DFT results

We ran PBEsol on a nanosheet of FeNiBr$_{4}$ (remark: doubtful) and found that its magnetic moment is 1.00 Bohr magnetons per atom.

When Cr$_{2}$SeTe (P4mm) (+0.8% [100] uniaxial strain) is calculated with PBEsol, the magnetic moment is 0.18 Bohr magnetons per atom.